Calculated properties

With HISS, we obtain for CoCuAuNi₂ (No. 99) a DOS within ~0.2 eV of EF of 0.283 states/eV per atom, an electron spin polarization in an energy window around EF of -28.71 % and a highest spin magnetic moment among all atomic sites of 2.326 Bohr magnetons.
With PBEsol+D3(BJ), we obtain for Te (No. 221) a DOS within ~0.2 eV of EF of 0.512 states/eV per atom and a mean magnitude of the group velocity on the Fermi surface of 16.80 10⁵ m/s.
Calculations on PtPd₅As (No. 123) (biaxially strained by +1.5% in the (001) plane) with DFT-LDA yield a DOS within ~0.2 eV of EF of 0.752 states/eV per atom, an E_strained − E_unstrained of 4.140 meV/atom and an average of the two in-plane principal stresses (tension taken as positive) of 2.885 GPa.
With DFT-LDA, we obtain for CoNi₂ (No. 63) a DOS within ~0.2 eV of EF of 1.232 states/eV per atom, an electron spin polarization in an energy window around EF of -73.80 % and a highest spin magnetic moment among all atomic sites of 1.601 Bohr magnetons.
Calculations on rock-salt InTe (uniaxial [110] strain of +2%, laterally clamped) with HSE03 yield a DOS within ~0.2 eV of EF of 0.466 states/eV per atom and a mean magnitude of the group velocity on the Fermi surface of 9.825 10⁵ m/s.
Calculations on Zr₅Te₄ (No. 87) with vdW-DF-C09 yield a DOS within ~0.2 eV of EF of 0.627 states/eV per atom.
Calculations on Y₆FeBi₂ (No. 189) (using the Y₆FeSb₂ cell parameters) with DFT (PBEsol) yield a DOS within ~0.2 eV of EF of 1.028 states/eV per atom, an electron spin polarization in an energy window around EF of 8.51 %, a highest spin magnetic moment among all atomic sites of 1.018 Bohr magnetons, a magnetocrystalline anisotropy per atom (positive favours an easy axis over an easy plane) of -0.002 meV/atom, a magnetocrystalline anisotropy energy density (positive for an easy axis) of -0.011 MJ/m³ and a local orbital moment on the most magnetic species of 0.043 Bohr magnetons.
Calculations on VFe₂Ge (No. 139) with OFR2 yield a DOS within ~0.2 eV of EF of 0.594 states/eV per atom, a mean magnitude of the group velocity on the Fermi surface of 1.784 10⁵ m/s, an electron spin polarization in an energy window around EF of 82.61 % and a highest spin magnetic moment among all atomic sites of 0.542 Bohr magnetons.
With DFT (PBEsol), we obtain for CeFe₃B₂ (No. 191) a DOS within ~0.2 eV of EF of 1.041 states/eV per atom, an electron spin polarization in an energy window around EF of -31.11 % and a highest spin magnetic moment among all atomic sites of 0.228 Bohr magnetons.
With MS1, we obtain for Pt2Si3 (P63/mmc) (+3% biaxial strain in the (10-10) plane) a DOS within ~0.2 eV of EF of 0.290 states/eV per atom, an E_strained − E_unstrained of 23.27 meV/atom and an average of the two in-plane principal stresses (tension taken as positive) of 7.818 GPa.
With AM05, we obtain for Ru₃Mo₂C₂N₃ (No. 160) (P = 16 GPa) (remark: doubtful: the average over energy may be far from the value at the Fermi level itself, and can even change the other way) a DOS within ~0.2 eV of EF of 0.482 states/eV per atom.
Calculations on Pd₃Al (No. 139) with r2SCAN+rVV10 yield a DOS within ~0.2 eV of EF of 0.432 states/eV per atom and a mean magnitude of the group velocity on the Fermi surface of 5.775 10⁵ m/s.
With r2SCAN meta-GGA, we obtain for HfZrCdC (No. 38) (shear strain of +1.12% between the [100] and [010] directions) a DOS within ~0.2 eV of EF of 0.334 states/eV per atom, an E_strained − E_unstrained of 0.665 meV/atom and a σ_shear of 1.098 GPa.
With HSE06 hybrid DFT, we obtain for SrIr₂Si₂ (No. 139) (uniaxially strained by -3% along [100]) a DOS within ~0.2 eV of EF of 0.207 states/eV per atom.
Calculations on TiW₄ (No. 69) with TM yield a DOS within ~0.2 eV of EF of 0.646 states/eV per atom.
With HSE06 hybrid DFT, we obtain for Re₅Fe₃ (No. 65) (using the Mn₅Fe₃ cell parameters) a DOS within ~0.2 eV of EF of 0.482 states/eV per atom.
With r2SCAN meta-GGA, we obtain for Hf₅NbCo₄ (No. 123) a DOS within ~0.2 eV of EF of 0.544 states/eV per atom, an electron spin polarization in an energy window around EF of 31.30 % and a highest spin magnetic moment among all atomic sites of 1.409 Bohr magnetons.
Calculations on ordered Nb₂W₂.₅Mo₀.₅ (No. 123) with DFT-LDA yield a DOS within ~0.2 eV of EF of 0.505 states/eV per atom.
With r2SCAN meta-GGA, we obtain for Y₃Ni₂Ag₃ (No. 189) ((0001) plane strained biaxially by +2%, remaining dimensions unchanged) (remark: doubtful: the average over energy may be far from the value at the Fermi level itself, and can even change the other way) a DOS within ~0.2 eV of EF of 0.710 states/eV per atom.
With r2SCAN-L, we obtain for 1T-PtSe₂ (No. 164) a DOS within ~0.2 eV of EF of 0.165 states/eV per atom and a mean magnitude of the group velocity on the Fermi surface of 3.259 10⁵ m/s.
Calculations on V₅Ir (No. 65) (P = 8 GPa) with DFT (PBEsol) yield a DOS within ~0.2 eV of EF of 0.745 states/eV per atom.
Calculations on Nb₄Al (No. 69) with r2SCAN meta-GGA yield a DOS within ~0.2 eV of EF of 0.912 states/eV per atom.
With r2SCAN meta-GGA, we obtain for CaInZnSi₂ (No. 119) a DOS within ~0.2 eV of EF of 0.283 states/eV per atom.
Calculations on LaCu₃P₂ (No. 164) with DFT (PBEsol) yield a DOS within ~0.2 eV of EF of 0.107 states/eV per atom.
Calculations on ZrPb (No. 141) with DFT (PBEsol) yield a DOS within ~0.2 eV of EF of 0.699 states/eV per atom and a mean magnitude of the group velocity on the Fermi surface of 3.746 10⁵ m/s.
Calculations on ordered TaW₀.₅Mo₀.₅N₂ (No. 156) (P = 2 GPa) with r2SCAN meta-GGA yield a DOS within ~0.2 eV of EF of 0.291 states/eV per atom.
Calculations on TiCoNiZn (No. 216) with HSEsol yield a DOS within ~0.2 eV of EF of 0.629 states/eV per atom, a mean magnitude of the group velocity on the Fermi surface of 3.821 10⁵ m/s, a stiffness matrix element C11 of 103.5 GPa, a stiffness matrix element C12 of 251.2 GPa and a stiffness matrix element C44 of 120.9 GPa.
With vdW-DF3-opt2, we obtain for MoCrGaC (P-3m1) a DOS within ~0.2 eV of EF of 0.781 states/eV per atom.
Calculations on In₄NSb₃ (No. 23) (P = 2 GPa) with DFT (PBEsol) (remark: doubtful: the k-mesh, or the interpolation on it, may be too coarse) yield a DOS within ~0.2 eV of EF of 0.475 states/eV per atom.
Calculations on FeCoSi (No. 194) with mBEEF yield a DOS within ~0.2 eV of EF of 0.677 states/eV per atom, an electron spin polarization in an energy window around EF of -33.43 % and a highest spin magnetic moment among all atomic sites of 2.503 Bohr magnetons.
Calculations on ZrTa₄ (No. 69) with r2SCAN meta-GGA yield a DOS within ~0.2 eV of EF of 1.387 states/eV per atom.
Calculations on Y₂NiPdSn (No. 44) with DFT (PBEsol) yield a DOS within ~0.2 eV of EF of 0.641 states/eV per atom.